DFT results

LC-ωPBE-D3(BJ)/SMD//B3LYP-D4 run on the aqueous oxidation of the Ge-H bond of GeH(GeH3)2-H (a cluster model of germanium) by peracetic acid, 3 further explicit waters, etchant at 1 mol/L, one-step oxidation (remark: this method missed its lab check) finished: free energy of the pre-reaction complex with respect to the isolated reactants at 25 °C = 17.4 kJ mol⁻¹, G(TS) − G(separated reactants) at 25 °C for the step that forms Ge–O and H–O, breaks Ge–H and O–O and transfers 2 H = 143.0 kJ mol⁻¹, ΔG(separated reactants → product complex) at 25 °C = -342.2 kJ mol⁻¹
ωB97M-V/C-PCM//B3LYP-D4 run on Si–O bond cleavage in Si(OH)3-OPO(OH)2 (a cluster model of phosphosilicate glass) by H3PO4 in aqueous solution, 3 further explicit waters, etchant at 1 mol/L, associative path (remark: this method missed its lab check) finished: free energy of the pre-reaction complex with respect to the isolated reactants at 25 °C = -1.9 kJ mol⁻¹, free energy of the Si–O bond-forming transition state TS1 relative to the isolated reactants at 25 °C = 11.1 kJ mol⁻¹, ΔG(separated reactants → intermediate adduct) at 25 °C = 9.0 kJ mol⁻¹, G_rel(TS2) at 25 °C (Si–O bond rupture, isolated reactants = 0) = 17.9 kJ mol⁻¹, ΔG(separated reactants → product complex) at 25 °C = 7.8 kJ mol⁻¹
LC-ωPBE-D3(BJ)/SMD//B3LYP-D4 run on aqueous cleavage of the Si-H bond of Si(SiH3)3-H (a cluster model of silicon) by two HF, 3 further explicit waters, etchant at 1 mol/L, its parts already together, direct path with no adduct (remark: this method missed its lab check) finished: free energy of the pre-reaction complex with respect to the isolated reactants at 25 °C = 32.6 kJ mol⁻¹, ΔG‡ vs. separated reactants (Si–F formation, Si–H cleavage, 5 H transfers, 25 °C) = 105.2 kJ mol⁻¹, ΔG(separated reactants → product complex) at 25 °C = -10.4 kJ mol⁻¹
ωB97M-V/SMD//B3LYP-D4 run on the aqueous cleavage of the Ga-O bond of Ga(OH)2(H2O)-OGa(OH)2(H2O) (a cluster model of Ga2O3) by HBr, 3 further explicit waters, etchant at 1 mol/L, its parts already together, a path on which the metal first binds the new group (remark: this method missed its lab check; includes the metal's uptake of water; the metal may hold too few waters; forms with a further bridge, which can be much lower, were left out) finished: free energy of the pre-reaction complex with respect to the isolated reactants at 25 °C = -10.8 kJ mol⁻¹, G(intermediate) − G(separated reactants) at 25 °C (bond intact, new non-aqua ligand on the metal) = -43.6 kJ mol⁻¹, G_rel(TS2) at 25 °C (Ga–O bond rupture, isolated reactants = 0) = -9.5 kJ mol⁻¹, ΔG(separated reactants → product complex) at 25 °C = -32.3 kJ mol⁻¹
ωB97M-V/C-PCM//B3LYP-D4 run on OH⁻ attack on Zn(OH)(H2O)2–OGa(OH)2(H2O) with Zn–O bond rupture in water (molecular model of indium, gallium, zinc or tin oxides such as IGZO or ITO), 3 further explicit waters, etchant at 1 mol/L, hydrolysis (remark: this method missed its lab check; includes the metal's uptake of water; the metal may hold too few waters; forms with a further bridge, which can be much lower, were left out) finished: free energy of the pre-reaction complex with respect to the isolated reactants at 25 °C = -46.4 kJ mol⁻¹, transition-state Gibbs energy with respect to the separated reactants (Zn–O scission, 25 °C) = -21.8 kJ mol⁻¹, ΔG(separated reactants → product complex) at 25 °C = -35.8 kJ mol⁻¹
ωB97M-V/C-PCM//B3LYP-D4 run on Si–Ge bond cleavage in SiH2F-GeH3 (a cluster model of SiGe) by HF2⁻ in aqueous solution, 3 further explicit waters, etchant at 1 mol/L, associative path (remark: this method missed its lab check) finished: free energy of the pre-reaction complex with respect to the isolated reactants at 25 °C = 24.8 kJ mol⁻¹, G_rel of the 1st intermediate (adduct, T = 25 °C, referenced to separated reactants) = 6.3 kJ mol⁻¹, G_rel(TS2) at 25 °C (Si–Ge bond rupture, isolated reactants = 0) = 43.3 kJ mol⁻¹, free energy of intermediate 2, with the bond cleaved and a new group on the centre, relative to the isolated reactants at 25 °C = 34.8 kJ mol⁻¹, ΔG(25 °C) for separated reactants → TS3 (H transfer accompanying Si–F formation) = 38.7 kJ mol⁻¹, free energy of the third intermediate, with the bond cleaved and a new group attached to the centre, with respect to the isolated reactants at 25 °C = 26.3 kJ mol⁻¹
PBE0-D3(BJ)/SMD//B3LYP-D4 run on aqueous-phase scission of the germanium–oxygen bond in Ge(OH)3-OGe(OH)3 (a molecular model for GeO2) by HCl, 3 further explicit waters, etchant at 1 mol/L, its parts already together, associative path (remark: this method missed its lab check) finished: free energy of the pre-reaction complex with respect to the isolated reactants at 25 °C = -0.5 kJ mol⁻¹, G_rel of the 1st intermediate (adduct, T = 25 °C, referenced to separated reactants) = 21.3 kJ mol⁻¹, ΔG(IM2) relative to isolated reactants (adduct, T = 25 °C) = 18.0 kJ mol⁻¹, ΔG‡ for Ge-O bond cleavage via TS3 measured from the separated reactants at 25 °C = 26.3 kJ mol⁻¹, ΔG(separated reactants → product complex) at 25 °C = 3.5 kJ mol⁻¹
ωB97M-V/C-PCM//B3LYP-D4 run on aqueous-phase scission of the silicon–germanium bond in SiH(GeH3)F-GeH3 (a molecular model for SiGe) by HF, 3 further explicit waters, etchant at 1 mol/L, associative path (remark: this method missed its lab check) finished: free energy of the pre-reaction complex with respect to the isolated reactants at 25 °C = 31.3 kJ mol⁻¹, G(TS1) − G(separated reactants) for Si–F bond formation with H transfer at 25 °C = 39.1 kJ mol⁻¹, G_rel of the 1st intermediate (adduct, T = 25 °C, referenced to separated reactants) = 41.3 kJ mol⁻¹, G_rel(TS2) at 25 °C (Si–Ge bond rupture, isolated reactants = 0) = 89.0 kJ mol⁻¹, free energy of intermediate 2, with the bond cleaved and a new group on the centre, relative to the isolated reactants at 25 °C = 69.8 kJ mol⁻¹, G(TS3, H transfer) − G(isolated reactants) at 25 °C = 100.6 kJ mol⁻¹
ωB97M-V/C-PCM//B3LYP-D4 run on aqueous-phase oxidation by the HO2⁻ anion of the Si–H bond in SiGe modeled as a Si(GeH3)3–H cluster, 3 further explicit waters, etchant at 1 mol/L, multistep oxidation (remark: this method missed its lab check) finished: free energy of the pre-reaction complex with respect to the isolated reactants at 25 °C = 31.5 kJ mol⁻¹, free energy of the Si–O bond-forming transition state TS1 relative to the isolated reactants at 25 °C = 27.7 kJ mol⁻¹, ΔG(separated reactants → intermediate adduct) at 25 °C = 7.0 kJ mol⁻¹, ΔG(separated reactants → product complex) at 25 °C = -409.8 kJ mol⁻¹
PBE0-D3(BJ)/SMD//B3LYP-D4 run on cleavage of the Si–N bond in the silicon nitride model cluster Si(NH2)2(OH)-NHSiH3 by aqueous OH⁻ in the presence of N(CH3)4⁺, 3 further explicit waters, etchant at 1 mol/L, its parts already together, associative path (remark: this method missed its lab check) finished: free energy of the pre-reaction complex with respect to the isolated reactants at 25 °C = -11.5 kJ mol⁻¹, free energy of the Si–O bond-forming transition state TS1 relative to the isolated reactants at 25 °C = 55.6 kJ mol⁻¹, G_rel of the 1st intermediate (adduct, T = 25 °C, referenced to separated reactants) = 23.3 kJ mol⁻¹, ΔG of TS2 vs. separated reactants (H transfer, 25 °C) = 50.8 kJ mol⁻¹, ΔG(IM2) relative to isolated reactants (adduct, T = 25 °C) = 46.5 kJ mol⁻¹, ΔG‡ for Si-N bond cleavage via TS3 measured from the separated reactants at 25 °C = 50.2 kJ mol⁻¹
PBE0-D3(BJ)/SMD//B3LYP-D4 run on aqueous cleavage of the Sn-O bond of Sn(OH)3-OIn(OH)2(H2O) (a cluster model of an oxide of In, Ga, Zn or Sn, such as IGZO or ITO) by H2O2 (keeping its O-O bond), 3 further explicit waters, etchant at 1 mol/L, a path on which the metal first binds the new group (remark: this method missed its lab check; includes the metal's uptake of water; the metal may hold too few waters; forms with a further bridge, which can be much lower, were left out) finished: free energy of the pre-reaction complex with respect to the isolated reactants at 25 °C = -63.9 kJ mol⁻¹, free energy of the Sn–O bond-forming transition state TS1 relative to the isolated reactants at 25 °C = -50.9 kJ mol⁻¹, free energy of intermediate 1 (bond not yet cleaved, new ligand other than water bound to the metal) at 25 °C with respect to the separated reactants = -76.7 kJ mol⁻¹, G(INT2) − G(separated reactants) at 25 °C (bond intact, new non-aqua ligand on the metal) = -79.1 kJ mol⁻¹, ΔG‡ for Sn-O bond cleavage via TS3 measured from the separated reactants at 25 °C = -38.6 kJ mol⁻¹, ΔG(separated reactants → product complex) at 25 °C = -42.4 kJ mol⁻¹
ωB97M-V/C-PCM//B3LYP-D4 run on the aqueous cleavage of the Si-Si bond of Si(OH)3-SiH3 (a cluster model of silicon) by water (helped by F⁻), 3 further explicit waters, etchant at 1 mol/L, associative path (remark: this method missed its lab check) finished: free energy of the pre-reaction complex with respect to the isolated reactants at 25 °C = 1.7 kJ mol⁻¹, free energy of the Si–O bond-forming transition state TS1 relative to the isolated reactants at 25 °C = 58.0 kJ mol⁻¹, G_rel of the 1st intermediate (adduct, T = 25 °C, referenced to separated reactants) = 56.7 kJ mol⁻¹, Gibbs free energy of TS2 (Si–Si cleavage and H transfer) relative to the separated reactants at 25 °C = 60.8 kJ mol⁻¹, free energy of intermediate 2, with the bond cleaved and a new group on the centre, relative to the isolated reactants at 25 °C = 30.3 kJ mol⁻¹, free energy of the third transition state (3 hydrogen transfers) relative to the isolated reactants at 25 °C = 37.7 kJ mol⁻¹
ωB97M-V/C-PCM//B3LYP-D4 run on aqueous cleavage of the Sb-O bond of Sb(OH)2-OSb(OH)2 (a cluster model of the native oxide of a III-V compound of Sb) by acid hydrolysis with H3O⁺, 3 further explicit waters, etchant at 1 mol/L, associative path (remark: this method missed its lab check; probably too high, as the hydronium must stay beside the bond) finished: free energy of the pre-reaction complex with respect to the isolated reactants at 25 °C = 32.7 kJ mol⁻¹, G_rel of the 1st intermediate (adduct, T = 25 °C, referenced to separated reactants) = 16.3 kJ mol⁻¹, ΔG of TS2 vs. separated reactants (H transfer, 25 °C) = 33.5 kJ mol⁻¹, ΔG(IM2) relative to isolated reactants (adduct, T = 25 °C) = 26.9 kJ mol⁻¹, G(TS3, H transfer) − G(isolated reactants) at 25 °C = 21.0 kJ mol⁻¹, relative free energy ΔG of the adduct INT3 at 25 °C with the separated reactants as reference = 13.9 kJ mol⁻¹
PBE0-D3(BJ)/SMD//B3LYP-D4 run on Si–N bond cleavage by HF at Si(NH2)2-NH in the Si(NH2)2NH(SiH2NH)2 ring (silicon nitride cluster model) in aqueous solution, 3 further explicit waters, etchant at 1 mol/L, associative path (remark: this method missed its lab check) finished: free energy of the pre-reaction complex with respect to the isolated reactants at 25 °C = -7.8 kJ mol⁻¹, free energy of the Si–F bond-forming transition state TS1 relative to the isolated reactants at 25 °C = 21.8 kJ mol⁻¹, G_rel of the 1st intermediate (adduct, T = 25 °C, referenced to separated reactants) = -25.9 kJ mol⁻¹, ΔG(IM2) relative to isolated reactants (adduct, T = 25 °C) = 12.2 kJ mol⁻¹, G(TS3, H transfer) − G(isolated reactants) at 25 °C = 13.1 kJ mol⁻¹, relative free energy ΔG of the adduct INT3 at 25 °C with the separated reactants as reference = -8.6 kJ mol⁻¹
PBE0-D3(BJ)/SMD//B3LYP-D4 run on aqueous cleavage of the Si-C bond of Si(OH)3-CH=CH2 (a cluster model of a low-k film, as made or after a plasma) by water, 3 further explicit waters, in pure water, direct path with no adduct (remark: this method missed its lab check) finished: free energy of the pre-reaction complex with respect to the isolated reactants at 25 °C = 10.5 kJ mol⁻¹, Gibbs energy of the transition state relative to the separated reactants (Si-O forms, Si-C breaks and 4 H transfers, 25 °C) = 159.1 kJ/mol, ΔG(separated reactants → product complex) at 25 °C = -73.6 kJ mol⁻¹
LC-ωPBE-D3(BJ)/SMD//B3LYP-D4 run on Si-O bond breaking in silicon oxynitride (modeled by the cluster Si(OSiH3)2(NH2)-OSiH3) by H2O with assistance from H3PO4 in aqueous solution, 3 further explicit waters, etchant at 1 mol/L, associative path (remark: this method missed its lab check) finished: free energy of the pre-reaction complex with respect to the isolated reactants at 25 °C = 16.7 kJ mol⁻¹, free energy of the Si–O bond-forming transition state TS1 relative to the isolated reactants at 25 °C = 27.8 kJ mol⁻¹, G_rel of the 1st intermediate (adduct, T = 25 °C, referenced to separated reactants) = 6.9 kJ mol⁻¹, ΔG of TS2 vs. separated reactants (H transfer, 25 °C) = 19.5 kJ mol⁻¹, ΔG(IM2) relative to isolated reactants (adduct, T = 25 °C) = -4.9 kJ mol⁻¹, Gibbs energy ΔG at 25 °C of transition state 3 (silicon–oxygen bond cleavage accompanied by hydrogen transfer) referenced to infinitely separated reactants = 23.8 kJ mol⁻¹
r2SCAN-D4/SMD//B3LYP-D4 run on aqueous cleavage of the As-O bond of As(OH)2-OAs(OH)2 (a cluster model of the native oxide of a III-V compound of As) by H3PO4, 3 further explicit waters, etchant at 1 mol/L, direct path with no adduct (remark: this method missed its lab check) finished: free energy of the pre-reaction complex with respect to the isolated reactants at 25 °C = 19.7 kJ mol⁻¹, Gibbs energy of the transition state relative to the separated reactants (As-O forms and As-O breaks, 25 °C) = 52.6 kJ/mol, ΔG(separated reactants → product complex) at 25 °C = 7.9 kJ mol⁻¹
ωB97M-V/SMD//B3LYP-D4 run on the aqueous cleavage of the Si-C bond of Si(OH)3-CH2SiH3 (a cluster model of SiC or SiCO) by F⁻, 1 further explicit water, etchant at 1 mol/L, associative path (remark: this method missed its lab check; with so few waters the separated reactants lie too high, so the etchant seems too reactive) finished: free energy of the pre-reaction complex with respect to the isolated reactants at 25 °C = -11.3 kJ mol⁻¹, free energy of the Si–F bond-forming transition state TS1 relative to the isolated reactants at 25 °C = 10.6 kJ mol⁻¹, ΔG(separated reactants → intermediate adduct) at 25 °C = 1.2 kJ mol⁻¹, Gibbs free energy of TS2 (Si–C bond cleavage with H transfer) relative to the separated reactants at 25 °C = 92.2 kJ mol⁻¹, ΔG(separated reactants → product complex) at 25 °C = -81.0 kJ mol⁻¹
PBE0-D3(BJ)/SMD//B3LYP-D4 run on oxidation of the Si–C bond in Si(OSiH3)3-CH3 (a cluster model of a low-k organosilicate dielectric) by aqueous H2O2, 3 further explicit waters, etchant at 1 mol/L, multistep oxidation (remark: this method missed its lab check) finished: free energy of the pre-reaction complex with respect to the isolated reactants at 25 °C = 30.9 kJ mol⁻¹, ΔG(separated reactants → intermediate adduct) at 25 °C = 107.3 kJ mol⁻¹, Gibbs energy of the second transition state relative to the separated reactants (C-O forms, Si-C breaks and O-O breaks, 25 °C) = 164.5 kJ/mol, ΔG(separated reactants → product complex) at 25 °C = -305.4 kJ mol⁻¹
ωB97M-V/SMD//B3LYP-D4 run on reaction of the HF2⁻ ion with Si(SiH3)(SnH3)(OH)-H (a cluster model of SiGeSn) in water that breaks the Si-H bond, 3 further explicit waters, etchant at 1 mol/L, direct path with no adduct (remark: this method missed its lab check) finished: free energy of the pre-reaction complex with respect to the isolated reactants at 25 °C = 21.1 kJ mol⁻¹, ΔG‡ vs. separated reactants (Si–F formation, Si–H cleavage, 3 H transfers, 25 °C) = 120.5 kJ mol⁻¹, ΔG(separated reactants → product complex) at 25 °C = -62.5 kJ mol⁻¹
ωB97M-V/SMD//B3LYP-D4 run on hydrolysis in aqueous acid (H3O⁺) of the silicon–nitrogen bond of SiH(NH2)2-NHSiH3 (a cluster representing hydrogen-rich nitride or polysilazane), 3 further explicit waters, etchant at 1 mol/L, associative path (remark: this method missed its lab check) finished: free energy of the pre-reaction complex with respect to the isolated reactants at 25 °C = -12.5 kJ mol⁻¹, free energy of the Si–O bond-forming transition state TS1 relative to the isolated reactants at 25 °C = -1.7 kJ mol⁻¹, G_rel of the 1st intermediate (adduct, T = 25 °C, referenced to separated reactants) = -24.0 kJ mol⁻¹, ΔG(IM2) relative to isolated reactants (adduct, T = 25 °C) = 4.7 kJ mol⁻¹, relative free energy ΔG of the adduct INT3 at 25 °C with the separated reactants as reference = -69.8 kJ mol⁻¹, G_rel (TS4, Si-O formation, 25 °C, zero at separated reactants) = -31.1 kJ mol⁻¹
ωB97M-V/C-PCM//B3LYP-D4 run on aqueous cleavage of the Ga-O bond of Ga(OH)2(H2O)-OZn(OH)(H2O)2 (a cluster model of an oxide of In, Ga, Zn or Sn, such as IGZO or ITO) by oxalic acid, 3 further explicit waters, etchant at 1 mol/L, a path on which the metal first binds the new group (remark: this method missed its lab check; includes the metal's uptake of water; the metal may hold too few waters; forms with a further bridge, which can be much lower, were left out) finished: free energy of the pre-reaction complex with respect to the isolated reactants at 25 °C = -29.2 kJ mol⁻¹, free energy of intermediate 1 (bond not yet cleaved, new ligand other than water bound to the metal) at 25 °C with respect to the separated reactants = -38.0 kJ mol⁻¹, G(INT2) − G(separated reactants) at 25 °C (bond intact, new non-aqua ligand on the metal) = -64.6 kJ mol⁻¹, Gibbs energy ΔG at 25 °C of the third intermediate referenced to the separated reactants (uncleaved bond, new ligand other than water at the metal centre) = -34.2 kJ mol⁻¹, ΔG(separated reactants → product complex) at 25 °C = -30.3 kJ mol⁻¹
LC-ωPBE-D3(BJ)/SMD//B3LYP-D4 run on [Al(OH)3-OSi(OH)3]⁻ + OH⁻ reaction (Al–O bond cleavage, aqueous, cluster model of Al silicate), 3 further explicit waters, etchant at 1 mol/L, hydrolysis (remark: this method missed its lab check; continuum solvation is poor at so high a charge; includes the metal's uptake of water; the metal may hold too few waters; forms with a further bridge, which can be much lower, were left out) finished: free energy of the pre-reaction complex with respect to the isolated reactants at 25 °C = 3.9 kJ mol⁻¹, transition-state Gibbs energy with respect to the separated reactants (Al–O scission, 25 °C) = 43.8 kJ mol⁻¹, ΔG(separated reactants → product complex) at 25 °C = 24.1 kJ mol⁻¹
r2SCAN-D4/SMD//B3LYP-D4 run on aqueous cleavage of the B-O bond of B(OH)2-OSi(OH)3 (a cluster model of borosilicate glass) by water (helped by H2PO4⁻), 3 further explicit waters, etchant at 1 mol/L, associative path (remark: this method missed its lab check) finished: free energy of the pre-reaction complex with respect to the isolated reactants at 25 °C = -0.8 kJ mol⁻¹, free energy of the B–O bond-forming transition state TS1 relative to the isolated reactants at 25 °C = 18.2 kJ mol⁻¹, G_rel of the 1st intermediate (adduct, T = 25 °C, referenced to separated reactants) = 7.9 kJ mol⁻¹, ΔG of TS2 vs. separated reactants (H transfer, 25 °C) = 4.3 kJ mol⁻¹, ΔG(IM2) relative to isolated reactants (adduct, T = 25 °C) = 5.9 kJ mol⁻¹, Gibbs energy ΔG at 25 °C of transition state 3 (boron–oxygen bond cleavage accompanied by hydrogen transfer) referenced to infinitely separated reactants = 18.5 kJ mol⁻¹